First-principles data

Calculations on a free-standing (001) film of 6 cation layers cut from monoclinic (P21/c) HfO2 (2×1 cell, bare, doped with 1 Be for Hf and 1 O vacancy per 53 Å² cell, dopants in the second cation layer) with r2SCAN+rVV10 (remark: not checked against measurements) yield a mean change on doping in the bond vectors of cation layer 1, counted from the face near the dopants of 0.75 Å, a mean change on doping in the bond vectors of cation layer 2, counted from the face near the dopants of 0.73 Å, a mean change on doping in the bond vectors of cation layer 3, counted from the face near the dopants of 0.19 Å, a mean change on doping in the bond vectors of cation layer 4, counted from the face near the dopants of 0.09 Å, a mean change on doping in the bond vectors of cation layer 5, counted from the face near the dopants of 0.06 Å and a mean change on doping in the bond vectors of cation layer 6, counted from the face near the dopants of 0.04 Å.
Calculations on an ordered monolayer of the carboxylic acid C12H22O2 (R-COOH → RCOO* + H*, R = undec-10-enyl, H* on a surface anion) on clean (001) surface of monoclinic HfO₂ with r2SCAN+rVV10 on rev-vdW-DF2 geometries (remark: not checked against measurements; the surface may rebuild to a lower form; a small difference, which magnifies errors; at one density or more, includes a rearrangement of the surface) yield a grafting energy per additional molecule between grafting densities of 2.53 and 3.79 nm⁻² (negative = favourable) of -3.2 eV.
Calculations on the reaction Ni(acac)2(g) + 23 O3(g) → Ni(s) + 10 CO2(g) + 23 O2(g) + 7 H2O(g) (acac: acetylacetonate) with ωB97M-V with measured sublimation enthalpies (remark: this method missed its lab check) yield an enthalpy change of the reaction at 298 K of -93.15 eV.
With LAK on r2SCAN geometries, we obtain for AlP (F-43m) with 6.25% of the P atoms replaced by C (1.5×10²¹ cm⁻³) (neutral dopants arranged periodically, fixed undoped r2SCAN cell, without spin-orbit interaction) (remark: not checked against measurements) a doping-induced energy shift of the bottom level of the split CB edge manifold of 0.072 eV, an unfolding weight of the lowest-energy CBM sublevel of 66 %, a change in energy on doping of the second-lowest level arising from the conduction band edge splitting of 0.227 eV and a spectral weight of the second-lowest level formed by splitting of the conduction band edge Ec of 32 %.
Calculations on Si₂Cl₆ adsorbed on Cl-terminated Si(111), with one Cl on each top Si atom (molecular adsorption, coverage 0.87 nm⁻²) with HSE06-D3//r2SCAN+rVV10 (remark: not checked against measurements) yield an Ead (negative values indicate attraction to the surface) of -0.45 eV.
Calculations on a C atom (in CH3; bonded to 3 H, and to Si of the surface) of reacted AlMe2Cl (split into CH3AlCl2 (with Cl from the slab, on Cl) and CH3 (on Si)) on Cl/Si₀.₅Ge₀.₅(100)-(2×1) with two Cl per dimer, one on each atom (0.82 nm⁻² coverage) with HSE06 ΔSCF on r2SCAN+rVV10 geometries (remark: not checked against measurements; one random arrangement of the alloy; other products may be lower) yield a chemical shift of the carbon 1s binding energy relative to carbon bound to 3 H and Al in vapour-phase dimethylaluminium chloride of -0.92 eV.
With r2SCAN-D4/SMD//B3LYP-D4 with no outer waters, we obtain for the reaction [InBr₂(H₂O)₄]⁺ (octahedral, singlet) → [InBr₂(H₂O)₃]⁺ (trigonal bipyramidal, singlet) in water (reaction balanced with liquid water) (remark: not checked against measurements) a ΔG° at 25 °C of 21.0 kJ mol⁻¹.
Calculations on the reaction 1/2 H2(g) → H(surface) on H-terminated 4H-SiC(0001̄) (one H per top C atom) after adsorption of 8.1 H per nm² (0.98 nm^2 surface supercell) with RPA@PBEsol//r2SCAN+rVV10 (remark: r2SCAN+rVV10 missed its lab check on metals; a rebuilt layer, which a real surface needn't reach; on the hexagonally stacked one of this polytype's two terraces) yield a mean reaction energy between zero coverage and this coverage of 0.19 eV.
Calculations on gaseous Co(CO)2(NO)(SMe2)⁻ (doublet, in loosely held pieces, anion of: dicarbonyl(dimethyl sulfide)(nitrosyl)cobalt) with ωB97X-D3(BJ) yield a vibrational zero-point energy of 2.711 eV.
With r2SCAN+rVV10, we obtain for Cl diffusion along the coincidence interface of Rh(111) with two sheets of graphene (near-coincidence match of 13:16 surface cells, in-plane rotation 13.9°, misfit accommodated by straining graphene -1.6% and -1.6%) (remark: the same calculation in r2SCAN missed its lab check; an idealized interface) a segregation energy referenced to the solute's lowest-energy site in bulk Rh (negative values favor segregation) of -2.95 eV.
With rev-vdW-DF2//r2SCAN+rVV10, we obtain for the reaction N-H* + Sn(tBu)(NMe2)3 → N-Sn(tBu)(NMe2)2* + HNMe2 (first ligand exchange) on β-Si3N4(0001) with 6.0 NH2 and 6.0 NH per nm² (1.50 nm² cell) (remark: r2SCAN+rVV10 missed its lab check on barriers) an E(TS) − E(adsorbed reactants) of 1.26 eV, an energy of the transition state with respect to the infinitely separated reactants of 0.34 eV and a reverse barrier height measured from the adsorbed product state of 0.20 eV.
With RPBE on r2SCAN geometries, we obtain for beryllium replacing oxygen (Be_O) in IrO₂ (P4₂/mnm, no. 136) (remark: not checked against measurements) a solution energy of Be relative to bulk Be and O₂ of 1.43 eV.
Calculations on Ru on the Ni site at the (101) twin boundary in MnP-type NiSi (solute coverage of 0.99 nm⁻²) with GGA-PBEsol (remark: not checked against measurements; a lower structure may exist; the solute's site lies off the boundary plane) yield a segregation energy from the same sort of site in bulk NiSi (negative if bound) at the most stable site of 0.11 eV.
With HSE06 hybrid DFT, we obtain for an unsaturated bond on a Ge atom bonded to three other Ge atoms, close to the interface of GeO₂ on Ge(001) (1.5 Å into the Ge from interface 2, total charge 0, reaction: Ge-H + H2O → Ge-OH + H2) (remark: one path at one site in one model; the products have a lower arrangement; not checked against measurements) a back-reaction barrier, Eb,rev of 1.51 eV and a reaction energy (negative = exothermic) of 0.42 eV.
Calculations on an O atom (bonded to 2 In, 1 Ga and 1 Zn; to 3 In and 1 Ga without the defect; 2.61 Å from the defect) at an O vacancy with one H 6.8 Å away (charge +1; as H on metal; the missing O was bonded to 2 In, 1 Ga and 1 Zn; the metals nearest to the vacant site are Zn at 1.9 Å, In at 1.9 Å, Ga at 2.3 Å, In at 2.5 Å and In at 3.4 Å) in amorphous 3:2:1 indium-gallium-zinc oxide with LAK on r2SCAN geometries (remark: such values missed their lab check; a learned potential made the glass; includes a lasting rearrangement of the glass; the sign means little, as η is near 1) yield a ¹⁷O quadrupolar coupling constant C_Q of 3.07 MHz.
With r2SCAN+rVV10, we obtain for the reaction Si-O + HCl → Si-Cl + H-O of one molecule with one Si-O bond in Si₄₀O₇₀ model of amorphous SiOₓ with x = 1.75 (at one 1.65 Å bond picked for a low transition state, with the attacked Si bonded to 3 O and 1 Si, and the leaving O to 2 Si at an angle of 135° to the bond, with the molecule beside it, before it reacts) (remark: the glass is a bond-switching model) a leaving-group distance d(Si–O_lg) at the attacked Si of 1.65 Å, a Si(attacked)–Cl(molecule) distance of 3.61 Å, a distance of the transferred hydrogen atom from the molecule's chlorine atom of 1.30 Å and a r(leaving O···transferred H) of 2.90 Å.
Calculations on the aluminum-hydrogen pair (Al_Ge–Hᵢ) in Ge (at the measured lattice, charge 0, Cs symmetry, local vibrational mode: the 2nd highest of 5, a bend or wag of H across its bonds to Ge and Al) with r2SCAN meta-GGA (remark: the cell may be too small; less sure, as it changed much with one k-point) yield a proportion of the vibrational mode's kinetic energy localised on the hydrogen of the defect of 0.85, a proportion of the vibrational mode's kinetic energy localised on the aluminum of the defect of 0.10, a kinetic energy fraction of the mode localized on a Ge neighbor at 1.59 Å from the defect H of 0.04 and an angle between ⟨111⟩ and the displacement of the defect H atom of 22 deg.
Calculations on the reaction CH3OH* → CH3O* + H* on Ru(0001) precovered with 1.3 hfac per nm² (1.59 nm² cell, hfac: hexafluoroacetylacetonate) with RPBE//rev-vdW-DF2 (remark: not checked against measurements) yield a reaction energy at infinite separation of the adsorbed species of -0.40 eV.
Calculations on the oxygen-hydrogen pair (O_N–Hᵢ) in GaN (μ_tot(q = +1) = 1 μB, μ_tot(q = 0) = 0 μB, q = +1 in a metastable atomic configuration) with HISS (remark: one charge is never the lowest (negative U); the pair isn't bound at some charges) yield an offset ΔQ of the potential energy curve minima for charge states +1 and 0 of 2.29 amu^½ Å and a largest atomic displacement between the +1 and 0 charge states of 0.40 Å.
Calculations on interstitial C (charge 0; 1.0 Å into the amorphous SiO2 from the interface; nearest its centre are C at 0.0 Å, O at 1.1 Å and C at 1.3 Å) in a stack of SiO₂/4H-SiC(11̄00) with PBEsol on HSE06 geometries (remark: atoms' shifts narrowly missed their lab check; one small model of the interface; includes a wider rearrangement of the stack; atoms move off their sites) yield an initial-state Si 2p binding energy shift due to the defect, for a single atom 2.9 Å from the defect centre of 0.66 eV, an initial-state O 1s binding energy shift due to the defect, for a single atom 3.0 Å from the defect centre of 0.08 eV, an initial-state C 1s binding energy shift due to the defect, for a single atom 3.2 Å from the defect centre of 0.02 eV, an initial-state C 1s binding energy shift due to the defect, for a single atom 3.4 Å from the defect centre of 0.26 eV, an initial-state Si 2p binding energy shift due to the defect, for a single atom 3.4 Å from the defect centre of 0.33 eV and an initial-state ΔBE(Si 2p) due to the defect (single atom, lower ΔBE of 2 site types 3.5 Å from defect center) of -0.06 eV.
With optB88-vdW on rev-vdW-DF2 geometries, we obtain for an ordered monolayer of the carboxylic acid C12H25NO2 (R-COOH → RCOO* + H*, R = 11-aminoundecyl, H* on a surface anion) on bare monoclinic ZrO2(-111) (2.25 molecules per nm², 1 per cell) (remark: not checked against measurements) an energy of reaction per attached molecule starting from the unfunctionalised substrate and the gas (negative if downhill) of -3.72 eV.
Calculations on an O atom (bonded to 2 In and 2 Ga; 2.63 Å from the defect) at an O vacancy holding one H (charge +1; as H on metal; the missing O was bonded to 3 Ga; nearest metals Ga at 1.7 Å, Ga at 2.0 Å, Ga at 2.3 Å, Ga at 3.3 Å and In at 3.5 Å) in indium gallium oxide (amorphous, 1 In per 1 Ga) with LAK on r2SCAN geometries (remark: such values missed their lab check; a learned potential made the glass) yield a ¹⁷O quadrupolar coupling constant C_Q of 2.69 MHz.
With HSE06 hybrid DFT, we obtain for the yttrium-vacancy pair (Y_Al–v_Al) in AlN (charge 0, spin 3/2, about Cs symmetry, nucleus: N with 3 Al at 1.87 to 1.89 Å, with the most spin, mean of 2 alike) an a_iso(¹⁴N) of 9.63 MHz, a ¹⁴N anisotropic hyperfine constant b (A∥ = a + 2b) of 12.3 MHz, a ¹⁴N NQCC of 5.43 MHz, an asymmetry parameter of the electric-field-gradient (EFG) tensor of 0.02, a local spin population from Voronoi analysis of 0.823 electrons and a PAW-sphere s spin population of the atom of 0.021 electrons.
With RPBE, we obtain for a single Ti adatom on Ta(100) (remark: the same calculation in r2SCAN+rVV10 missed its lab check on barriers) a hopping barrier along the easiest diffusion direction of 0.591 eV.
Calculations on Na on Mg's site next to Na on Mg's site in MgO (Fm-3m) (in its lowest form at each charge) with HSE06 hybrid DFT (remark: the pair may not be bound; not checked against measurements) yield a formation enthalpy change ΔHf of the defect (q = -2, EF = E_VBM) at -1.5% hydrostatic volumetric strain of 198 meV, a formation enthalpy change ΔHf of the defect (q = -2, EF = E_VBM) at +1.5% hydrostatic volumetric strain of -197 meV, a ΔEf at -2% biaxial strain in the (001) plane, lowest-energy defect orientation, q = -2, EF = E_VBM of 254 meV, a ΔEf at +2% biaxial strain in the (001) plane, lowest-energy defect orientation, q = -2, EF = E_VBM of -421 meV, an E_form(ε = -1%) − E_form(ε = 0), uniaxial σ ∥ [110], q = -2, EF = EV, lowest-energy orientation of 12 meV and an E_form(ε = +1%) − E_form(ε = 0), uniaxial σ ∥ [110], q = -2, EF = EV, lowest-energy orientation of -190 meV.
Calculations on layered hexagonal Al₀.₆₇Sc₀.₃₃N doped with 16.7 cat% Y, held flat (lattice-matched in plane to wurtzite (0001), biaxially strained by -1%, one SQS supercell (Al₂₄Sc₁₆Y₈N₄₈)) with DFT-LDA (remark: not checked against measurements) yield a unit-cell dimension a of 3.358 Å and a lattice constant c of 4.545 Å.
With r2SCAN+rVV10, we obtain for the band of the O-H stretch of hydrogen-bonded OH bonded to Hf and two La (one mode per cell) at the reacting site after the step O-HfCl3* + H2O → O-HfCl2(OH)* + HCl (earlier: HfCl4 binds at O-H and loses Cl as HCl) on hydroxylated h-La₂O₃(0001) (10.0 OH nm⁻²) (supercell cross-section 1.2 nm²) (remark: one of several forms of this termination; the product may have lower forms) a mean length of the bonds involved in the stretch of 0.974 Å, a k∥ (Cartesian, interatomic, along the bond) of 43.6 eV/Å² and a H···O H-bond distance of 2.03 Å.
Calculations on a surface Co atom (bonded to 9 Co, and to N of the adsorbate; 0.2 Å above the adsorbate-free surface's top heavy atom; one of 2 alike) beside intact adsorbed N2O on bare Co(0001) (coverage 1.19 per nm²) with r2SCAN on r2SCAN+rVV10 geometries (remark: at best metastable, as a reacted form is lower) yield a Bader effective charge of cobalt in the ground state of 0.22 e, a Bader charge on Co in the core-hole state, including the charge of the hole of 0.08 e, a ground-state local spin moment of Co of 1.85 Bohr magnetons and a local spin moment ms(Co) with the core hole present of 0.50 Bohr magnetons.
With GGA-PBEsol, we obtain for Pb substituting for Al at the Σ7 (321)[-111] symmetric tilt grain boundary in fcc Al (one Pb atom per 0.30 nm² of boundary, pulled along its normal at 0 K with the lateral lattice held, 52-site bicrystal 4.9 Å across at its narrowest with boundaries 14 Å apart, strain counted from the clean bicrystal's length, tension positive) a normal stress at 18% strain of 7.5 GPa and a normal stress at 19.5% strain of 7.6 GPa.
With RPBE, we obtain for a 2-atom Ti cluster on bare C54-TiSi2(001) (lowest form found, including any reaction with the surface) (remark: the same calculation in r2SCAN+rVV10 missed its lab check; may include a change of the surface itself; it reacts with the surface, and a lower structure may well be missing; the thin slab distorts; the surface is metastable, as it has a lower form) a −E_form per atom of the adsorbed cluster, relative to isolated adatoms (positive = stable) of -1.19 eV, a formation energy per atom relative to the bulk metal of -0.59 eV and a binding energy per atom relative to free atoms (positive = bound) of 5.40 eV.
With HSE06 hybrid DFT, we obtain for a single F atom adsorbed on the Se side of free-standing 2H Janus WSSe monolayer (remark: not checked against measurements) a ΔHf(q = 0) vs F₂ gas of -0.36 eV.
Calculations on inward diffusion of O at the Cu(111) surface (the most weakly bound atom of an adsorbed layer of 5.9 O atoms/nm² (3 per cell), with the others left on the surface, from its most stable site on the surface to that up to 2.15 Å deep) with RPBE + harmonic transition-state theory on rescaled rev-vdW-DF2 geometries and vibrations (remark: not checked against measurements; rough, as the saddle is mainly a motion of other atoms; the saddle leads to a state with another adatom moved) yield a log₁₀(k/s⁻¹) at 200 °C of -0.4, a log₁₀(k/s⁻¹) at 300 °C of 2.0 and a log₁₀(k/s⁻¹) at 400 °C of 3.7.